Simulation summary

r²SCAN+rVV10 predicts that the reaction O-GaMe2* + Me2NNH2 → O-GaMe(NHNMe2)* + CH4 (co-reactant's ligand exchange; following O-H* + GaMe3 → O-GaMe2* + CH4; the grafted Ga is bonded to one O and one OH of the surface) on α-cristobalite SiO2(101) with a single-silanol density of 4.9 nm⁻² (lateral cell size 1.63 nm²) has a highest occupied level of the slab (before the step, relative to vacuum) of -6.75 eV, a lowest unoccupied level of the slab (before the step, relative to vacuum) of -1.49 eV and a change in the cell's outward dipole (at the transition state, from the surface before the step) of 0.86 e Å.
LAK on r²SCAN+rVV10 geometries gives 2H-phase MoS2 (P63/mmc) with 6.25% substitution of Cl for S (dopant density 2.3×10²¹ cm⁻³) (bulk, supercell with neutral dopants, fixed undoped r2SCAN+rVV10 lattice, Wyckoff site symmetry 3m, spin-orbit coupling omitted) (remark: not checked against measurements; another form is close in energy, and other methods may prefer it; its carriers are neither clearly free nor bound; the conduction band edge is ill-defined) a shift on doping of the lowest level into which the conduction band edge splits (majority spin) of -0.685 eV, a spectral weight of the lowest level into which the conduction band edge splits (majority spin) of 14 %, a shift on doping of the second-lowest level into which the conduction band edge splits (majority spin) of -0.212 eV, a spectral weight of the second-lowest level into which the conduction band edge splits (majority spin) of 38 %, a shift on doping of the third-lowest level into which the conduction band edge splits (majority spin) of -0.160 eV and a spectral weight of the third-lowest level into which the conduction band edge splits (majority spin) of 17 %.
RPBE ΔSCF on r²SCAN+rVV10 geometries gives an N atom (bonded to 2 C and Zr; N-C 1.44 to 1.45 Å, N-Zr 2.05 Å) of intact adsorbed Zr(NMe2)4 on bare Cu(111) (coverage 0.67 per nm²) (remark: not checked against measurements) a core-level N 1s binding-energy shift (relative to N bonded to 2 C and Zr in gaseous Zr(NMe2)4, after adding the adsorbate-free surface's work function) of -0.22 eV.
r²SCAN predicts that diffusion of the pair of substitutional Cl and a vacancy on Cu sites along the Σ5 (310)[001] symmetric tilt grain boundary in θ-CuAl2 (remark: not checked against measurements; a path might leave an antisite behind; the defect's lowest form includes an antisite, and might come apart; a lower path may exist) has a migration barrier in the easiest direction minus the bulk's of 0.28 eV and a migration barrier in the easiest direction minus the bulk's, plus the segregation energy of -0.58 eV.
r²SCAN+rVV10//rev-vdW-DF2 predicts that cleavage of TaI5* into TaI4* + I* on an Al3Ta(110) slab terminated by Al and pre-covered by 7.2 CH3 per nm² (lateral cell area: 1.4 nm²) (remark: the same calculation in rev-vdW-DF2 missed its lab check on clean surfaces' barriers; the layer has a lower arrangement that the search missed; the layer rearranges into a higher form than its reference, and a lower one may exist; any barrier to entering the layer is left out; only an estimate, as no saddle converged) has an energy of the transition state relative to the gas-phase reactant of -0.59 eV.
HSE06 predicts that the Re_Si defect in beta-trisilicon tetranitride (P63/m) (charge +1, spin 1, about Cs symmetry, nucleus: Si with 4 N at 1.71 to 1.75 Å, 3.15 Å from the atom with the most spin) (remark: the isotropic part lacks core polarization) has an isotropic ²⁹Si hyperfine coupling a of -9.77 MHz and an axial ²⁹Si hyperfine coupling b (A∥ = a + 2b) of -1.26 MHz.
r²SCAN gives the 14 O atoms (those within 4 Å of the defect) at an O vacancy holding one H (charge +1; as H on metal; the missing O was bonded to 4 In; nearest metals In at 2.3 Å, In at 2.4 Å, In at 2.5 Å, In at 2.6 Å and In at 3.5 Å) in amorphous In2O3 (remark: not checked against measurements; a learned potential made the glass; without the cell's charged background, about 0.2 eV higher per unit of positive charge) a mean initial-state O 1s binding-energy shift (relative to the same atoms without the defect) of 0.15 eV.
PBE0-D3(BJ) on r²SCAN+rVV10 geometries gives the reaction Ge-Ge + H2S → Ge-SH + H-Ge of one molecule with one Ge-Ge bond in glassy GeSe (at one 2.5 Å bond picked for a low product and as typical, with the attacked Ge bonded to 3 Se and 1 Ge, and the leaving Ge to 4 Ge at angles of 82°, 107° and 112° to the bond) (remark: not checked against measurements; a learned potential made the glass) an energy of the molecule beside the bond before it reacts (relative to the free gas and the empty glass) of 0.81 eV.